unmodified rhodium (111), ordered monolayer of the thiol C12H26S (R-SH → RS* + ½ H2, R = dodecyl)
functional: BEEF-vdW on rev-vdW-DF2 geometries
remark: not checked against measurements; a small difference, which magnifies errors
incremental reaction energy per added molecule (4.02 → 4.60 nm⁻², negative if exothermic): -2.2 eV
incremental reaction energy per added molecule (4.60 → 5.36 nm⁻², negative if exothermic): -2.5 eV

bare Cu(111) slab, inhibitor layer of acetone (bound by acetone → C3H5O* + ½ H2), 1.48 nm² cell
functional: r²SCAN+rVV10
remark: this method missed its lab check on layers' densities and losses; the full layer is unfavourable at 200 °C and 100 Pa
mean reaction energy of the molecules added between 4 and 4.7 per nm²: -0.12 eV
mean reaction energy of the molecules added between 4.7 and 5.4 per nm²: 0.86 eV

bare Ru(0001), inhibitor layer of methanesulfonic acid (bound by MeSO3H → CH3SO3* + ½ H2), 1.57 nm² cell
functional: RPBE//r²SCAN+rVV10
remark: r2SCAN+rVV10 missed its lab check on layers' densities and losses
mean reaction energy of the molecules added between 0 and 0.6 per nm²: -0.77 eV
mean reaction energy of the molecules added between 0.6 and 1.3 per nm²: -0.57 eV
mean reaction energy of the molecules added between 1.3 and 1.9 per nm²: -0.57 eV
mean reaction energy of the molecules added between 1.9 and 2.5 per nm²: -0.42 eV
mean reaction energy of the molecules added between 2.5 and 3.2 per nm²: -0.35 eV
mean reaction energy of the molecules added between 3.2 and 3.8 per nm²: -0.29 eV

amorphous Si3N4 with 4.3 NH2 and 4.3 NH per nm², inhibitor layer of benzoic acid (bound by PhCOOH + NH2* → C7H5O2* + NH3), 1.16 nm² cell
functional: r²SCAN+rVV10
remark: this method missed its lab check on layers' densities and losses; one patch of a glass that a learned potential made; the slab has a lower form
mean reaction energy of the molecules added between 0 and 0.9 per nm²: -0.93 eV
mean reaction energy of the molecules added between 0.9 and 1.7 per nm²: -0.81 eV
mean reaction energy of the molecules added between 1.7 and 2.6 per nm²: -0.79 eV
mean reaction energy of the molecules added between 2.6 and 3.4 per nm²: -0.86 eV
mean reaction energy of the molecules added between 3.4 and 4.3 per nm²: -0.59 eV

a-Ta2O5 with a surface OH coverage of 4.7 per nm², inhibitor layer of butylphosphonic acid (bound by BuPO3H2 + OH* → PC4H10O3* + H2O), 1.27 nm² cell
functional: r²SCAN+rVV10
remark: this method missed its lab check on layers' densities and losses; one patch of a glass that a learned potential made; sensitive to the site; the slab has a lower form
mean reaction energy of the molecules added between 0 and 0.8 per nm²: -1.52 eV
mean reaction energy of the molecules added between 0.8 and 1.6 per nm²: -1.33 eV
mean reaction energy of the molecules added between 1.6 and 2.4 per nm²: -1.31 eV
mean reaction energy of the molecules added between 2.4 and 3.1 per nm²: -0.94 eV
mean reaction energy of the molecules added between 3.1 and 3.9 per nm²: -1.34 eV
mean reaction energy of the molecules added between 3.9 and 4.7 per nm²: -0.77 eV

pristine (0001) face of the α polymorph of Al2O3, ordered monolayer of the sulfonic acid C6H6O3S (R-SO3H → RSO3* + H*, R = phenyl, H* on a surface anion)
functional: BEEF-vdW on rev-vdW-DF2 geometries
remark: not checked against measurements; a small difference, which magnifies errors
incremental reaction energy per added molecule (2.56 → 3.41 nm⁻², negative if exothermic): -3.2 eV

clean (101) facet of anatase-phase TiO2, ordered monolayer of the carboxylic acid C11H5F17O2 (R-COOH → RCOO* + H*, R = 1H,1H,2H,2H-perfluorodecyl, H* on a surface anion)
functional: optB88-vdW on rev-vdW-DF2 geometries
remark: not checked against measurements; a small difference, which magnifies errors
incremental reaction energy per added molecule (2.07 → 2.58 nm⁻², negative if exothermic): -2.8 eV
incremental reaction energy per added molecule (2.58 → 3.45 nm⁻², negative if exothermic): -2.1 eV

bare TiN(100), inhibitor layer of hexafluoroacetylacetone (enol) (bound by Hhfac → C5HO2F6* + ½ H2), 1.78 nm² cell
functional: optB88-vdW//r²SCAN+rVV10
remark: r2SCAN+rVV10 missed its lab check on layers' densities and losses; its electronic state is in doubt; the full layer is bonded otherwise than a lone molecule
mean reaction energy of the molecules added between 2.2 and 2.8 per nm²: -2.02 eV
mean reaction energy of the molecules added between 2.8 and 3.4 per nm²: 0.10 eV